| crystal | symmetry | case | functional | remark | result |
|---|---|---|---|---|---|
| Au5Sn2 | P4/mmm | - | WC | - | calculated band gap 0.00 eV |
| tetragonal Ir<sub>8</sub>PdPt | No. 83 | - | PBEsol | - | cell volume per atom 14.2 Å³ per atom |
| tetragonal Ag<sub>2</sub>CoAl<sub>3</sub> | No. 123 | - | PBEsol | - | wavenumber of the lowest-lying optical phonon at the Brillouin zone centre (negative if imaginary) 67.46 1/cm |
| rhombohedral Sc<sub>2</sub>Se<sub>2</sub>Te | No. 160 | - | HSE06 | - | calculated direct gap E<sub>g</sub>,dir 1.927 eV |
| tetragonal NiCu<sub>2</sub>Al | No. 139 | - | EAM (force field) | doubtful: it relaxed to a cell whose proportions differ from the given one's by over 8% | G<sub>H</sub> 21.88 GPa; E<sub>Hill</sub> 59.82 GPa; elastic constant C<sub>11</sub> 87.97 GPa; elastic constant C<sub>12</sub> 58.97 GPa; elastic constant C<sub>13</sub> 75.43 GPa; elastic constant C<sub>33</sub> 96.34 GPa |
| Ga3AlP2As2 | R3m | - | PBEsol | doubtful | average high-frequency dielectric constant 11.14; static refractive index n(0) averaged over directions 3.338 |
| tetragonal ZrNbSb | No. 139 | - | HSE06 | without LO-TO splitting | highest optical phonon frequency at Γ 250 1/cm |
| rhombohedral ordered Sc<sub>0.5</sub>In<sub>0.5</sub>N | No. 160 | -1.5% (0001) biaxial strain | r²SCAN | - | lattice strain perpendicular to the (0001) planes 1.134 % |
| monoclinic Sc<sub>2</sub>Sn<sub>2</sub>O<sub>7</sub> | No. 12 | - | PBEsol | - | average electron effective mass 0.47 m₀ |
| orthorhombic AlIn<sub>2</sub>N<sub>3</sub> | No. 44 | - | revTPSS | - | calculated band gap 0.44 eV |
| tetragonal ordered Sn<sub>0.5</sub>Ge<sub>0.5</sub>N | No. 122 | at the lattice parameters of ZnGeN<sub>2</sub> | HSE06 | - | calculated band gap 0.00 eV |
| tetragonal TiMnGa | No. 107 | at the lattice parameters of VMnGa | r²SCAN | without LO-TO splitting | highest optical phonon frequency at Γ 358 1/cm |
| tetragonal Rb<sub>2</sub>KTeH | No. 123 | uniaxial [100] strain of +3%, laterally clamped | HSE06 | - | calculated band gap 3.18 eV |
| ZnAl6SiN8 | P-42m | - | PBEsol | doubtful | hole conductivity effective mass (directional harmonic mean) 1.088 m₀ |
| orthorhombic Zr<sub>4</sub>RuCu | No. 65 | - | HSE06 | - | wavenumber of the lowest-lying optical phonon at the Brillouin zone centre (negative if imaginary) 108.4 1/cm |
| CeCoGe3 | Fmm2 | - | r²SCAN | doubtful: a label or description may not fit the structure that was computed | unit-cell edge length a 6.062 Å; b lattice parameter 6.064 Å |
| orthorhombic Zr<sub>5</sub>Ir | No. 65 | - | r²SCAN | without LO-TO splitting | highest optical phonon frequency at Γ 198 1/cm |
| orthorhombic Hf<sub>4</sub>N<sub>4</sub>At<sub>3</sub>Br | No. 42 | - | r2SCAN+D3(BJ) | - | cell volume per atom 24.2 Å³ per atom |
| trigonal AuAgF<sub>6</sub> | No. 149 | - | PBEsol | doubtful | ε<sub>s</sub> 17.8 |
| InGaSSe | R3m | - | rVV10 | - | cell volume per atom 26.3 Å³ per atom |
| tetragonal BaSrCa<sub>2</sub>Pt | No. 123 | - | PBEsol | - | basal-plane ρλ 25.12 10⁻¹⁶ Ω m²; ρ<sub>0λ</sub> along c 30.30 10⁻¹⁶ Ω m²; Poisson's ratio (Hill) 0.280; longitudinal wave speed c<sub>L</sub> in a polycrystal 3.249 km s⁻¹; polycrystalline transverse sound velocity 1.795 km s⁻¹; Debye temperature from elastic constants 176.1 K |
| orthorhombic Ba<sub>2</sub>Pd<sub>3</sub> | No. 71 | - | MACE-MPA-0 (machine-learned potential) | - | formation energy -0.55 eV atom⁻¹ |
| tetragonal WRu<sub>3</sub>AlGa | No. 139 | - | PET-MAD-S 1.6 (machine-learned potential) | - | cell volume per atom 13.9 Å³ per atom |
| rhombohedral Sn<sub>2</sub>Ge<sub>2</sub>STe<sub>3</sub> | No. 160 | - | r²SCAN | without LO-TO splitting | highest optical phonon frequency at Γ 211 1/cm |